{"compound": "cubic NpH₂", "space_group": "Fm-3m", "system": "+2.4% (001) biaxial strain", "method": "HSE06", "remark": "not the ground state", "calculated electronic band gap [eV]": 0.00}